Simulation summary

MgRuPtAl (space group F-43m, cubic)
functional: r²SCAN
plasma frequency: 6.24 eV
rms Fermi velocity: 8.52 ×10⁵ m/s
resistivity times mean free path: 10.8 ×10⁻¹⁶ Ω m²

LaYRh4In2 (space group P-6m2, hexagonal)
functional: r²SCAN
states at the Fermi level per eV per atom of its element (La 5d): 0.60
states at the Fermi level per eV per atom of its element (La 4f): 0.038
states at the Fermi level per eV per atom of its element (Y 4d): 0.39
states at the Fermi level per eV per atom of its element (Rh 4d): 0.47
states at the Fermi level per eV per atom of its element (In 5s): 0.072
states at the Fermi level per eV per atom of its element (In 5p): 0.28

Au9Ga2Bi (space group P6/mmm)
functional: r²SCAN
volume: 18.5 Å³/atom

Y2Ni3ZnSn4 (space group P-4m2, tetragonal)
functional: r²SCAN
states at the Fermi level per eV per atom of its element (Y 4d): 0.50
states at the Fermi level per eV per atom of its element (Ni 3d): 0.38
states at the Fermi level per eV per atom of its element (Zn 3d): 0.010
states at the Fermi level per eV per atom of its element (Sn 5s): 0.025
states at the Fermi level per eV per atom of its element (Sn 5p): 0.25